First-principles data

[r²SCAN] Ta3Nb3Co7 (R3m), Sn substituting for Ta (16-fold site), 1 in 12: a = 4.841 Å, lattice parameter c = 25.91 Å, avg. dopant–NN distance (16 neighbors) = 2.869 Å, change in cell volume per atom = 0.321 %
[r²SCAN] Ti4CoSn (P4/mcc), Al substituting for Sn, 1 in 4: a = 6.197 Å, lattice parameter c = 5.240 Å, avg. dopant–NN distance (10 neighbors) = 2.765 Å, change in cell volume per atom = -1.705 %
[HSE] IrCo7Ni2 (C2/m), (110) surface, 9.8 Å film (remark: doubtful): electron work function = 4.3 eV
[LDA+U] IrO2 (P42/mnm, No. 136), Lu_Ir, 1 in 8: electronic density of states near the Fermi level (within about 0.4 eV) = 0.505 states/eV per atom
[r²SCAN] Sr3IrO6 (R-3, No. 148), Cl_O (site 1 of 2), 1 in 24 (remark: not the ground state): net spin magnetic moment per cell = 11 Bohr magnetons, maximum local spin moment = 1.389 Bohr magnetons
[N12] TiNi5As (P4/mmm, No. 123), neutral As_Ni (10-fold site), 28-atom cell, from the pure elements (remark: doubtful: it includes the strain energy of another functional's geometry): formation enthalpy = 1.0 eV
[GGA-PBEsol] KGdS2 (R-3m, No. 166), (11-20) surface plane, 6.1 Å film: ionization potential = 4.2 eV
[r²SCAN] RbGaBiH (P3m1, No. 156), Te_Bi, 11.1% Te: a = 4.556 Å, lattice parameter c = 6.240 Å, change in cell volume per atom = 0.751 %